First-principles data

## ruthenium deposition on the (0001) face of ruthenium by thermal ALD with successive exposures to Ru(2,4-dimethylpentadienyl)(EtCp) and (CH3)3CNH2, doses: 10 Pa for 2 s then 100 Pa for 10 s, with 5 s purges, dmpd: 2,4-dimethylpentadienyl
a mean-field microkinetic model on r²SCAN+rVV10//rev-vdW-DF2 (worse than guessing on published processes) results
remark: this model missed its lab check; the model has no sink for the precursor's carbon, so any that stays limits growth; no growth of Ru, with solid C favoured; that may be false, as this functional puts deposition too far uphill
net Ru growth per cycle (100 °C): 0.00 atoms/nm²
net Ru growth per cycle (200 °C): 0.00 atoms/nm²
net Ru growth per cycle (300 °C): 0.00 atoms/nm²
net Ru growth per cycle (400 °C): 0.00 atoms/nm²

## thermal ALD of RuSi on Ru/Si-terminated CsCl-type RuSi(110) from RuCp2, then SiH2I2, doses: 10 Pa for 2 s then 100 Pa for 10 s, with 5 s purges
a mean-field microkinetic model on optB88-vdW//rev-vdW-DF2 (worse than guessing on published processes) results
remark: this model missed its lab check; growth from the precursor alone may be false; the model has no sink for the precursor's carbon, so any that stays limits growth; some by-products' volatility is assumed; self-limited growth, off the film's composition, with solid C favoured
net Ru growth per cycle (400 °C): 0.34 atoms/nm²
net Si growth per cycle (400 °C): 0.51 atoms/nm²